First-principles data

1. K3B2Ta3O12 (space group P-62m), Si at the B position, substitution level 1/4: PBEsol a-axis lattice constant 8.903 angstrom, unit-cell edge length c 3.901 angstrom, mean distance between the dopant and its 3 nearest neighbours 1.564 angstrom, change in average atomic volume 2.112 %
2. β-Ge3N4, C at the N position (site 1 of 2), 6.25% C doping: PBEsol a-axis lattice constant 8.130 angstrom, unit-cell edge length c 3.113 angstrom, mean distance between the dopant and its 3 nearest neighbours 1.900 angstrom, change in average atomic volume 1.062 %